Computed values

baddeleyite-type hafnium(IV) oxide, Ti at an interstitial site, charge +3, spin 1/2, about C1 symmetry, nucleus: O with 1 Ti at 1.97 Å and 3 Hf at 2.14 to 2.23 Å, 1.97 Å from the atom with the most spin
functional: r²SCAN on HSE06 geometries
remark: in a test radical the isotropic part was over 25% off the all-electron value
¹⁷O A_iso: -0.31 MHz
uniaxial hyperfine constant b of the oxygen-17 nucleus (A∥ = a + 2b): -3.92 MHz

beta-gallium sesquioxide [C2/m], substitutional N impurity at the O site next to H at an interstitial site, charge +1, spin 1/2, on the O site with 3 Ga at a mean 1.87 Å, about C1 symmetry, nucleus: O with 3 Ga at 1.84 to 1.96 Å, 2.68 Å from the atom with the most spin
functional: DD-PBE0 on HSE06 geometries
remark: this charge is never the stable one
¹⁷O A_iso: -20.7 MHz
uniaxial hyperfine constant b of the oxygen-17 nucleus (A∥ = a + 2b): -8.90 MHz
¹⁷O nuclear quadrupole coupling e²Qq/h: 5.70 MHz
net unpaired spin inside the atomic Voronoi polyhedron: 0.050 electrons

monoclinic zirconium(IV) oxide [P2₁/c], substitutional Si impurity at the Zr site, charge -1, spin 1/2, about C1 symmetry, nucleus: O with 1 Si at 1.67 Å and 2 Zr at 2.12 to 2.20 Å, 1.67 Å from the atom with the most spin
functional: DD-PBE0 on HSE06 geometries
¹⁷O A_iso: -50.3 MHz
uniaxial hyperfine constant b of the oxygen-17 nucleus (A∥ = a + 2b): -9.41 MHz
¹⁷O nuclear quadrupole coupling e²Qq/h: -2.84 MHz
net unpaired spin inside the atomic Voronoi polyhedron: 0.057 electrons

α-quartz SiO2 [P3221], vacancy of O, charge -1, spin 1/2, about C1 symmetry, nucleus: O with 2 Si at 1.61 to 1.63 Å, 4.23 Å from the atom with the most spin
functional: r²SCAN on HSE06 geometries
remark: a lower, rearranged state exists; in a test radical the isotropic part was over 25% off the all-electron value
¹⁷O A_iso: -6.34 MHz
uniaxial hyperfine constant b of the oxygen-17 nucleus (A∥ = a + 2b): -0.90 MHz

InGaZnO₄ (indium gallium zinc oxide) [P2/m], substitutional N impurity at the O site, Ga and Zn ordered in rows, charge +1, spin 1, on the O site with 2 Ga and 2 Zn at a mean 1.99 Å, about Cs symmetry, nucleus: O with 1 Zn at 1.97 Å and 3 In at 2.17 to 2.18 Å, 2.84 Å from the atom with the most spin, mean of 2 alike
functional: r²SCAN on HSE06 geometries
remark: this charge is never the stable one; in a test radical the isotropic part was over 25% off the all-electron value
¹⁷O A_iso: -11.3 MHz
uniaxial hyperfine constant b of the oxygen-17 nucleus (A∥ = a + 2b): -7.48 MHz

hexagonal lanthanum sesquioxide [P-3m1], oxygen divacancy, charge -2, spin 1, on the O site with 6 La at a mean 2.73 Å and the O site with 4 La at a mean 2.39 Å, about Cs symmetry, nucleus: O with 4 La at 2.32 to 2.43 Å, 4.58 Å from the atom with the most spin, mean of 2 alike
functional: HSE06
¹⁷O A_iso: -0.70 MHz
uniaxial hyperfine constant b of the oxygen-17 nucleus (A∥ = a + 2b): -1.94 MHz
¹⁷O nuclear quadrupole coupling e²Qq/h: 0.94 MHz
electric field gradient asymmetry parameter: 0.71
net unpaired spin inside the atomic Voronoi polyhedron: 0.040 electrons
PAW-sphere p spin population of the atom: 0.011 electrons

cubic Y2O3 [Ia-3], vacancy of O next to a vacancy of O, charge +1, spin 1/2, about C2 symmetry, nucleus: O with 4 Y at 2.23 to 2.34 Å, 4.68 Å from the atom with the most spin, mean of 2 alike
functional: HSE06
¹⁷O A_iso: 4.52 MHz
uniaxial hyperfine constant b of the oxygen-17 nucleus (A∥ = a + 2b): 0.73 MHz
¹⁷O nuclear quadrupole coupling e²Qq/h: -0.70 MHz
electric field gradient asymmetry parameter: 0.58
net unpaired spin inside the atomic Voronoi polyhedron: -0.017 electrons
integrated s spin density inside the atomic PAW sphere: -0.001 electrons

wurtzite zinc monoxide, substitutional Ga impurity at the Zn site next to a Zn vacancy defect, charge 0, spin 1/2, about C1 symmetry, nucleus: O with 3 Zn at 2.00 to 2.01 Å, with the most spin
functional: HSE06
¹⁷O A_iso: -55.4 MHz
uniaxial hyperfine constant b of the oxygen-17 nucleus (A∥ = a + 2b): -126 MHz
¹⁷O nuclear quadrupole coupling e²Qq/h: -13.2 MHz
electric field gradient asymmetry parameter: 0.01
net unpaired spin inside the atomic Voronoi polyhedron: 0.857 electrons
integrated s spin density inside the atomic PAW sphere: 0.013 electrons

α-Al2O3 [R-3c], Ga on Al's site, charge -1, spin 1/2, about C3 symmetry, nucleus: O with 3 Al at 1.80 to 1.91 Å and 1 Ga at 2.00 Å, 2.0 Å from the atom with the most spin, mean of 3 alike
functional: HSE06
remark: this charge is never the stable one
¹⁷O A_iso: -167 MHz
uniaxial hyperfine constant b of the oxygen-17 nucleus (A∥ = a + 2b): -16.2 MHz
¹⁷O nuclear quadrupole coupling e²Qq/h: 1.96 MHz
electric field gradient asymmetry parameter: 0.74
net unpaired spin inside the atomic Voronoi polyhedron: 0.108 electrons
integrated s spin density inside the atomic PAW sphere: 0.018 electrons

HfZrO4 [Pc], Al on Zr's site, polar orthorhombic phase, Hf and Zr in alternate (001) planes, charge +1, spin 1, about C1 symmetry, nucleus: O with 2 Hf at 2.02 to 2.21 Å and 1 Zr at 2.15 Å, 2.65 Å from the atom with the most spin
functional: PBEsol on HSE06 geometries
remark: a lower, rearranged state exists
¹⁷O A_iso: -3.39 MHz
uniaxial hyperfine constant b of the oxygen-17 nucleus (A∥ = a + 2b): -6.78 MHz
¹⁷O nuclear quadrupole coupling e²Qq/h: 1.57 MHz
net unpaired spin inside the atomic Voronoi polyhedron: 0.092 electrons

sinoite (disilicon dinitride oxide), substitutional Cu impurity at the Si site, charge -1, spin 1, about C1 symmetry, nucleus: O with 1 Si at 1.59 Å and 1 Cu at 1.82 Å, 1.82 Å from the atom with the most spin
functional: r²SCAN on HSE06 geometries
remark: in a test radical the isotropic part was over 25% off the all-electron value
¹⁷O A_iso: -25.7 MHz
uniaxial hyperfine constant b of the oxygen-17 nucleus (A∥ = a + 2b): -6.80 MHz

tetragonal strontium titanium trioxide [I4/mcm], Sr vacancy defect next to H at an interstitial site, charge 0, spin 1/2, about C1 symmetry, nucleus: O with 2 Ti at 1.90 to 2.06 Å and 2 Sr at 2.56 to 2.72 Å, 2.66 Å from the atom with the most spin
functional: HSE06
remark: this charge is never the stable one; some of the distortion may be the host's own
¹⁷O A_iso: -10.3 MHz
uniaxial hyperfine constant b of the oxygen-17 nucleus (A∥ = a + 2b): -11.6 MHz
¹⁷O nuclear quadrupole coupling e²Qq/h: -1.88 MHz
electric field gradient asymmetry parameter: 0.75
net unpaired spin inside the atomic Voronoi polyhedron: 0.068 electrons
integrated s spin density inside the atomic PAW sphere: 0.002 electrons

HfSiO₄ (hafnium(IV) silicate) [I4₁/amd], hafnium–oxygen divacancy, charge -3, spin 1/2, about Cs symmetry, nucleus: O with 1 Si at 1.60 Å and 1 Hf at 1.97 Å, 4.0 Å from the atom with the most spin
functional: PBEsol on HSE06 geometries
¹⁷O A_iso: -1.77 MHz
uniaxial hyperfine constant b of the oxygen-17 nucleus (A∥ = a + 2b): -1.60 MHz
¹⁷O nuclear quadrupole coupling e²Qq/h: -3.25 MHz
net unpaired spin inside the atomic Voronoi polyhedron: 0.020 electrons

rutile TiO2 [P42/mnm], vacancy of O, charge +1, spin 1/2, about Cs symmetry, nucleus: O with 3 Ti at 1.75 to 2.03 Å, 2.03 Å from the atom with the most spin
functional: r²SCAN on HSE06 geometries
remark: the defect's images may have set the spin's place; its structure isn't quite that of the measured centre; in a test radical the isotropic part was over 25% off the all-electron value
¹⁷O A_iso: 3.76 MHz
uniaxial hyperfine constant b of the oxygen-17 nucleus (A∥ = a + 2b): -1.73 MHz

rutile germanium(IV) oxide, substitutional N impurity at the O site next to H at an interstitial site, charge +1, spin 1/2, about Cs symmetry, nucleus: O with 3 Ge at 1.88 to 1.91 Å, 2.68 Å from the atom with the most spin, mean of 2 alike
functional: HSE06
¹⁷O A_iso: -1.65 MHz
uniaxial hyperfine constant b of the oxygen-17 nucleus (A∥ = a + 2b): -2.49 MHz
¹⁷O nuclear quadrupole coupling e²Qq/h: 7.73 MHz
electric field gradient asymmetry parameter: 0.09
net unpaired spin inside the atomic Voronoi polyhedron: 0.011 electrons
PAW-sphere p spin population of the atom: 0.009 electrons

beta-Si3N4 [P63/m], C on N's site next to interstitial O, charge 0, spin 1/2, on the N site with 3 Si at a mean 1.74 Å, about Cs symmetry, nucleus: O with 1 C at 1.37 Å, part of the defect and with the most spin
functional: HSE06
¹⁷O A_iso: -43.0 MHz
uniaxial hyperfine constant b of the oxygen-17 nucleus (A∥ = a + 2b): -108 MHz
¹⁷O nuclear quadrupole coupling e²Qq/h: 13.0 MHz
electric field gradient asymmetry parameter: 0.25
net unpaired spin inside the atomic Voronoi polyhedron: 0.673 electrons
integrated s spin density inside the atomic PAW sphere: 0.010 electrons

rock-salt magnesium monoxide, H at an interstitial site next to H at an interstitial site, charge +1, spin 1/2, about D2h symmetry, nucleus: O with 1 H at 1.11 Å and 4 Mg at 2.02 to 2.14 Å, with the most spin, mean of 2 alike
functional: DD-PBE0 on HSE06 geometries
remark: this charge is never the stable one
¹⁷O A_iso: -196 MHz
uniaxial hyperfine constant b of the oxygen-17 nucleus (A∥ = a + 2b): -39.5 MHz
¹⁷O nuclear quadrupole coupling e²Qq/h: -5.33 MHz
net unpaired spin inside the atomic Voronoi polyhedron: 0.227 electrons